Task: estimate the DFT-HSE06 result for zinc-blende beryllium sulphide.
Answer: theoretical E$_{g}$ (direct) 6.79 eV

Task: estimate the DFT-HSE06 result for strontium diazide (Sr(N$_{3}$)$_{2}$) (Fddd, No. 70).
Answer: theoretical E$_{g}$ (direct) 5.00 eV, density 2.67 g/cm^3 and energy relative to the most stable decomposition products 103 meV per atom
Experimentally, it has a density of 2.73 g/cm³.

Task: estimate the HSE06+D3 result for chalcopyrite silver indium diselenide (I$\bar{4}$2d, No. 122).
Answer: theoretical E$_{g}$ (direct) 1.00 eV, theoretical band-gap energy (incl. SOC) 0.94 eV, density 5.87 g/cm^3 and energy relative to the most stable decomposition products -18 meV per atom
When AgInSe2 (I-42d) is measured, the band gap is 1.24 eV (chalcopyrite), the band gap is 1.24 eV (chalcopyrite, 300 K) and the density is 5.81 g/cm³ (chalcopyrite, X-ray).

Q: What does HSE06+D3 give for Al2SbAs (I-42d)?
A: The theoretical E$_{g}$ (direct) is 1.77 eV, the density is 4.17 g/cm^3 and the energy relative to the most stable decomposition products is 17 meV per atom.